Q: What does derived from G0W0 with the Wannier-Mott model (from r²SCAN) give for InZn2LiSe4 in I-4, no. 82?
A: The calculated mismatch between the optical gap and 2.5 eV is 0.14 eV.